When TiTa2C3 in P-3m1, #164 is calculated with DFT (PBE), the calculated bandgap energy is 0.00 eV.